Calculations on the gas-phase dissociative ionization e⁻ + Zr(NMe2)(OH)3 → Zr(OH)3⁺ + NMe2 + 2 e⁻ with B2GP-PLYP-D3(BJ)//ωB97X-D3(BJ) (remark: not checked against measurements) yield a thermochemical threshold energy at 0 K of 10.10 eV.
With PBE0-D3(BJ)//ωB97X-D3(BJ), we obtain for the gas-phase DI channel e⁻ + TaH4 → 2e⁻ + TaH3⁺ + H (remark: not checked against measurements) a thermochemical threshold energy at 0 K of 10.71 eV.
With PBE0-D3(BJ)//ωB97X-D3(BJ), we obtain for the gas-phase dissociative ionization e⁻ + LaCl2(OiPr) → LaCl(OiPr) + Cl⁺ + 2 e⁻ (remark: not checked against measurements) a thermochemical threshold energy at 0 K of 18.17 eV.
Calculations on the gas-phase DI channel e⁻ + BHBr → 2e⁻ + BBr⁺ + H with CCSD(T)//ωB97X-D3(BJ) (remark: not checked against measurements) yield a thermochemical threshold energy at 0 K of 12.38 eV.